Calculated properties

CsLiFeS2 (space group Cmme) | r2SCAN+rVV10 | net spin moment of the cell 24 μB | largest spin moment on one atom 3.399 μB
MnPd14Au (space group No. 123), Cu atom occupying a Pd lattice site (site 3 of 5), 1/28 substitution | PBEsol (remark: doubtful) | net spin moment of the cell 9.817 μB
HfCl2Br2 (space group No. 13), Te atom occupying a Br lattice site, 1/12 substitution | OFR2 | net spin moment of the cell 1 μB | largest spin moment on one atom 0.434 μB
Sc2AlNbO7 (space group Cm), neutral Nb-on-Sc antisite, 33-atom cell | PBEsol | net spin moment of the cell 2 μB | largest spin moment on one atom 0.793 μB
zinc aluminate spinel (space group No. 227), Cu atom occupying a Zn lattice site, 1/8 substitution | r2SCAN | net spin moment of the cell 1 μB
scheelite lutetium vanadate, Ir atom occupying a vanadium lattice site, 1/4 substitution | PBEsol | net spin moment of the cell 2 μB | largest spin moment on one atom 0.821 μB
MgSc6SnN8 (space group No. 111), neutral N monovacancy (next to 3 Sc and 1 Sn), supercell of 32 atoms | PBEsol | net spin moment of the cell 0.914 μB | largest spin moment on one atom 0.090 μB
chalcopyrite silver selenogallate (space group No. 122), P atom occupying a Se lattice site, 1/16 substitution | r2SCAN+D3(BJ)-ATM | net spin moment of the cell 1 μB | largest spin moment on one atom 0.264 μB